{"formula": "FeVF6", "sg": "Fm-3m", "xc": "r²SCAN", "remark": "not the ground state", "density [g/cm³]": 3.196, "mean distance to the nearest neighbour [Å]": 1.922, "lattice constant a [Å]": 7.713, "mean distance from the V site to its 6 nearest neighbours [Å]": 1.920}
{"formula": "dicobalt silicide", "sg": "Fm3̄m", "case": "+1% (001) biaxial strain", "xc": "r²SCAN", "density [g/cm³]": 6.724, "mean distance to the nearest neighbour [Å]": 2.271, "shortest distance from Si to its first shell of neighbours [Å]": 2.271, "longest distance from Si to its first shell of neighbours [Å]": 2.271, "strain normal to the (001) plane [%]": -0.987, "experiment": "unstrained Co2Si (C37, Pnma): density 7.28 g/cm³"}